Calculated properties

According to rigid-ion Morse (force field), Sr2ZrTiO6 (space group #99) (remark: doubtful) has an average volume per atom of 13.2 Å³/atom.
At the MACE-MPA-0 (machine-learned potential) level, Sn3Ge5 (space group #156) (uniaxial strain ∥ [11-20]: +0.75%) shows an average volume per atom of 27.8 Å³/atom.